First-principles data

* TlSr2LaHf4O12 in Pm, no. 6, temperature: 300: Boltzmann equation in PET-MAD, on a structure that the potential relaxed and DFT didn't share of the lattice thermal conductivity that is tunnelling between modes at 300 K by the Boltzmann equation in a learned potential 26.09 %, share of the heat-carrying phonons' scattering that is by four-phonon collisions at 300 K by the Boltzmann equation in a learned potential 5.3 %, free path beyond which half of the heat is carried at 300 K by the Boltzmann equation in a learned potential 5.6 nm, lattice thermal conductivity along a at 300 K by the Boltzmann equation in a learned potential 2.45 W/(m K), lattice thermal conductivity along b at 300 K by the Boltzmann equation in a learned potential 2.34 W/(m K), lattice thermal conductivity along c at 300 K by the Boltzmann equation in a learned potential 2.40 W/(m K)
* CdIn3SnP5 in P1, no. 1, temperature: 300: Boltzmann equation in PET-MAD, on a structure that the potential relaxed and DFT didn't share of the lattice thermal conductivity that is tunnelling between modes at 300 K by the Boltzmann equation in a learned potential 0.25 %, share of the heat-carrying phonons' scattering that is by four-phonon collisions at 300 K by the Boltzmann equation in a learned potential 16.2 %, free path beyond which half of the heat is carried at 300 K by the Boltzmann equation in a learned potential 408.2 nm, lattice thermal conductivity along a at 300 K by the Boltzmann equation in a learned potential 25.57 W/(m K), lattice thermal conductivity along b at 300 K by the Boltzmann equation in a learned potential 25.70 W/(m K), lattice thermal conductivity along c at 300 K by the Boltzmann equation in a learned potential 26.05 W/(m K)
* YGe2Si6O in R-3m, no. 166, temperature: 300: Boltzmann equation in PET-MAD, on a structure that the potential relaxed and DFT didn't share of the lattice thermal conductivity that is tunnelling between modes at 300 K by the Boltzmann equation in a learned potential 2.12 %, share of the heat-carrying phonons' scattering that is by four-phonon collisions at 300 K by the Boltzmann equation in a learned potential 7.4 %, free path beyond which half of the heat is carried at 300 K by the Boltzmann equation in a learned potential 54.3 nm, lattice thermal conductivity along a at 300 K by the Boltzmann equation in a learned potential 26.64 W/(m K), lattice thermal conductivity along b at 300 K by the Boltzmann equation in a learned potential 26.64 W/(m K), lattice thermal conductivity along c at 300 K by the Boltzmann equation in a learned potential 6.83 W/(m K)
* Cu2O in Pn-3m, no. 224, temperature: 300: Boltzmann equation in PET-MAD, on a structure that the potential relaxed and DFT didn't share of the lattice thermal conductivity that is tunnelling between modes at 300 K by the Boltzmann equation in a learned potential 5.97 %, share of the heat-carrying phonons' scattering that is by four-phonon collisions at 300 K by the Boltzmann equation in a learned potential 27.6 %, free path beyond which half of the heat is carried at 300 K by the Boltzmann equation in a learned potential 6.4 nm, lattice thermal conductivity along a at 300 K by the Boltzmann equation in a learned potential 4.23 W/(m K), lattice thermal conductivity along b at 300 K by the Boltzmann equation in a learned potential 4.23 W/(m K), lattice thermal conductivity along c at 300 K by the Boltzmann equation in a learned potential 4.23 W/(m K) [measured: thermal conductivity 0.0558 W/(cm K), or 5.58 W/(m K) (299.6 K, 99.96% pure, large single crystal)]
* LaMg2NbN4 in P3121, temperature: 300: Boltzmann equation in PET-MAD, on a structure that the potential relaxed and DFT didn't share of the lattice thermal conductivity that is tunnelling between modes at 300 K by the Boltzmann equation in a learned potential 19.39 %, share of the heat-carrying phonons' scattering that is by four-phonon collisions at 300 K by the Boltzmann equation in a learned potential 5.1 %, free path beyond which half of the heat is carried at 300 K by the Boltzmann equation in a learned potential 28.6 nm, lattice thermal conductivity along a at 300 K by the Boltzmann equation in a learned potential 2.17 W/(m K), lattice thermal conductivity along b at 300 K by the Boltzmann equation in a learned potential 2.17 W/(m K), lattice thermal conductivity along c at 300 K by the Boltzmann equation in a learned potential 2.91 W/(m K)
* Sr2LaBiSc2Hf2O12 in Cc, no. 9, temperature: 300: Boltzmann equation in PET-MAD, on a structure that the potential relaxed and DFT didn't share of the lattice thermal conductivity that is tunnelling between modes at 300 K by the Boltzmann equation in a learned potential 57.78 %, share of the heat-carrying phonons' scattering that is by four-phonon collisions at 300 K by the Boltzmann equation in a learned potential 14.2 %, free path beyond which half of the heat is carried at 300 K by the Boltzmann equation in a learned potential 8.6 nm, lattice thermal conductivity along a at 300 K by the Boltzmann equation in a learned potential 1.25 W/(m K), lattice thermal conductivity along b at 300 K by the Boltzmann equation in a learned potential 1.12 W/(m K), lattice thermal conductivity along c at 300 K by the Boltzmann equation in a learned potential 1.30 W/(m K)
* CuScSe2 in P3m1, no. 156, temperature: 300: Boltzmann equation in PET-MAD, on a structure that the potential relaxed and DFT didn't share of the lattice thermal conductivity that is tunnelling between modes at 300 K by the Boltzmann equation in a learned potential 3.00 %, share of the heat-carrying phonons' scattering that is by four-phonon collisions at 300 K by the Boltzmann equation in a learned potential 9.0 %, free path beyond which half of the heat is carried at 300 K by the Boltzmann equation in a learned potential 45.2 nm, lattice thermal conductivity along a at 300 K by the Boltzmann equation in a learned potential 4.34 W/(m K), lattice thermal conductivity along b at 300 K by the Boltzmann equation in a learned potential 4.34 W/(m K), lattice thermal conductivity along c at 300 K by the Boltzmann equation in a learned potential 3.00 W/(m K)
* delafossite CuAlO2 in R-3m, temperature: 300, grain: 20: Boltzmann equation in PET-MAD, on a structure that the potential relaxed and DFT didn't share of the lattice thermal conductivity that is tunnelling between modes at 300 K by the Boltzmann equation in a learned potential 0.29 %, share of the heat-carrying phonons' scattering that is by four-phonon collisions at 300 K by the Boltzmann equation in a learned potential 8.4 %, free path beyond which half of the heat is carried at 300 K by the Boltzmann equation in a learned potential 96.8 nm, lattice thermal conductivity along a at 300 K by the Boltzmann equation in a learned potential 52.00 W/(m K), lattice thermal conductivity along b at 300 K by the Boltzmann equation in a learned potential 52.00 W/(m K), lattice thermal conductivity along c at 300 K by the Boltzmann equation in a learned potential 81.72 W/(m K) [measured: thermal conductivity 3.5 W/(m K) (delafossite, 298 K)]
* MgPtO3 in R-3, no. 148, temperature: 300: Boltzmann equation in PET-MAD, on a structure that the potential relaxed and DFT didn't share of the lattice thermal conductivity that is tunnelling between modes at 300 K by the Boltzmann equation in a learned potential 1.24 %, share of the heat-carrying phonons' scattering that is by four-phonon collisions at 300 K by the Boltzmann equation in a learned potential 5.0 %, free path beyond which half of the heat is carried at 300 K by the Boltzmann equation in a learned potential 62.8 nm, lattice thermal conductivity along a at 300 K by the Boltzmann equation in a learned potential 21.50 W/(m K), lattice thermal conductivity along b at 300 K by the Boltzmann equation in a learned potential 21.50 W/(m K), lattice thermal conductivity along c at 300 K by the Boltzmann equation in a learned potential 12.78 W/(m K)
* KAuAl2Te4 in I41/acd, no. 142, temperature: 300: Boltzmann equation in PET-MAD, on a structure that the potential relaxed and DFT didn't share of the lattice thermal conductivity that is tunnelling between modes at 300 K by the Boltzmann equation in a learned potential 49.56 %, share of the heat-carrying phonons' scattering that is by four-phonon collisions at 300 K by the Boltzmann equation in a learned potential 11.4 %, free path beyond which half of the heat is carried at 300 K by the Boltzmann equation in a learned potential 22.5 nm, lattice thermal conductivity along a at 300 K by the Boltzmann equation in a learned potential 0.31 W/(m K), lattice thermal conductivity along b at 300 K by the Boltzmann equation in a learned potential 0.31 W/(m K), lattice thermal conductivity along c at 300 K by the Boltzmann equation in a learned potential 0.42 W/(m K)
* CaMo2O4 in Pnma, no. 62, temperature: 300: Boltzmann equation in PET-OMat, on a structure that the potential relaxed and DFT didn't share of the lattice thermal conductivity that is tunnelling between modes at 300 K by the Boltzmann equation in a learned potential 6.75 %, share of the heat-carrying phonons' scattering that is by four-phonon collisions at 300 K by the Boltzmann equation in a learned potential 17.8 %, free path beyond which half of the heat is carried at 300 K by the Boltzmann equation in a learned potential 16.5 nm, lattice thermal conductivity along a at 300 K by the Boltzmann equation in a learned potential 3.15 W/(m K), lattice thermal conductivity along b at 300 K by the Boltzmann equation in a learned potential 12.02 W/(m K), lattice thermal conductivity along c at 300 K by the Boltzmann equation in a learned potential 4.86 W/(m K)
* CsLuO2 in P21/c, no. 14, temperature: 300: Boltzmann equation in PET-MAD, on a structure that the potential relaxed and DFT didn't share of the lattice thermal conductivity that is tunnelling between modes at 300 K by the Boltzmann equation in a learned potential 11.00 %, share of the heat-carrying phonons' scattering that is by four-phonon collisions at 300 K by the Boltzmann equation in a learned potential 7.0 %, free path beyond which half of the heat is carried at 300 K by the Boltzmann equation in a learned potential 6.9 nm, lattice thermal conductivity along a at 300 K by the Boltzmann equation in a learned potential 1.75 W/(m K), lattice thermal conductivity along b at 300 K by the Boltzmann equation in a learned potential 1.30 W/(m K), lattice thermal conductivity along c at 300 K by the Boltzmann equation in a learned potential 3.18 W/(m K)
* Y3Cu2AuTe6 in P31m, no. 157, temperature: 300: Boltzmann equation in PET-MAD, on a structure that the potential relaxed and DFT didn't share of the lattice thermal conductivity that is tunnelling between modes at 300 K by the Boltzmann equation in a learned potential 17.90 %, share of the heat-carrying phonons' scattering that is by four-phonon collisions at 300 K by the Boltzmann equation in a learned potential 15.1 %, free path beyond which half of the heat is carried at 300 K by the Boltzmann equation in a learned potential 27.8 nm, lattice thermal conductivity along a at 300 K by the Boltzmann equation in a learned potential 0.96 W/(m K), lattice thermal conductivity along b at 300 K by the Boltzmann equation in a learned potential 0.96 W/(m K), lattice thermal conductivity along c at 300 K by the Boltzmann equation in a learned potential 0.76 W/(m K)
* KGdO2 in R-3m, temperature: 300: Boltzmann equation in PET-OMat, on a structure that the potential relaxed and DFT didn't share of the lattice thermal conductivity that is tunnelling between modes at 300 K by the Boltzmann equation in a learned potential 2.88 %, share of the heat-carrying phonons' scattering that is by four-phonon collisions at 300 K by the Boltzmann equation in a learned potential 11.1 %, free path beyond which half of the heat is carried at 300 K by the Boltzmann equation in a learned potential 20.5 nm, lattice thermal conductivity along a at 300 K by the Boltzmann equation in a learned potential 7.58 W/(m K), lattice thermal conductivity along b at 300 K by the Boltzmann equation in a learned potential 7.58 W/(m K), lattice thermal conductivity along c at 300 K by the Boltzmann equation in a learned potential 2.60 W/(m K)
* Mg2Zr2B2TeO12 in P2, temperature: 300: Boltzmann equation in PET-MAD, on a structure that the potential relaxed and DFT didn't share of the lattice thermal conductivity that is tunnelling between modes at 300 K by the Boltzmann equation in a learned potential 5.21 %, share of the heat-carrying phonons' scattering that is by four-phonon collisions at 300 K by the Boltzmann equation in a learned potential 2.2 %, free path beyond which half of the heat is carried at 300 K by the Boltzmann equation in a learned potential 32.5 nm, lattice thermal conductivity along a at 300 K by the Boltzmann equation in a learned potential 8.14 W/(m K), lattice thermal conductivity along b at 300 K by the Boltzmann equation in a learned potential 4.80 W/(m K), lattice thermal conductivity along c at 300 K by the Boltzmann equation in a learned potential 8.33 W/(m K)
* CuTaO3 in C2/m, no. 12, temperature: 300: Boltzmann equation in PET-MAD, on a structure that the potential relaxed and DFT didn't share of the lattice thermal conductivity that is tunnelling between modes at 300 K by the Boltzmann equation in a learned potential 11.00 %, share of the heat-carrying phonons' scattering that is by four-phonon collisions at 300 K by the Boltzmann equation in a learned potential 11.0 %, free path beyond which half of the heat is carried at 300 K by the Boltzmann equation in a learned potential 23.9 nm, lattice thermal conductivity along a at 300 K by the Boltzmann equation in a learned potential 2.53 W/(m K), lattice thermal conductivity along b at 300 K by the Boltzmann equation in a learned potential 2.32 W/(m K), lattice thermal conductivity along c at 300 K by the Boltzmann equation in a learned potential 3.06 W/(m K)